Mg2C3 (C2/m): theory against experiment

### Density
| source | value | notes |
|---|---|---|
| lab | 2.58 g/cm³ | β, monoclinic |
| DFT (r2SCAN) | 2.59 g/cm³ | calculated |
| DFT (PBEsol) | 2.607 g/cm³ | calculated |
| hybrid DFT (HSE06) | 2.598 g/cm³ | calculated |

### Bulk modulus
| source | value | notes |
|---|---|---|
| lab | 103 GPa | β, monoclinic |
| DFT (r2SCAN) | 117 GPa | calculated |
| DFT (PBEsol) | 115 GPa | calculated |